cubic TiAuAl(110) (space group F4̄3m), 12.8 Å film / PET-OMAD-S (machine-learned potential) / surface energy γ: 1.86 J/m²